Calculated properties

DFT (r2SCAN) run on am-InGaZnO₄, O atom (neighbours Ga at 1.91 Å (which has 3 O), Zn at 2.02 Å (4 O), Zn at 2.07 Å (4 O), Zn at 2.08 Å (4 O); 2.74 Å from the defect) at an O vacancy (charge 0; the missing O was bonded to 2 Ga and 1 Zn; nearest metals Ga at 1.4 Å, Ga at 1.5 Å, Zn at 2.8 Å, In at 2.9 Å and In at 3.4 Å) (remark: such values missed their lab check; a learned potential made the glass; includes a lasting rearrangement of the glass) finished: quadrupole coupling C_Q of ¹⁷O = -3.11 MHz, field-gradient asymmetry η = 0.73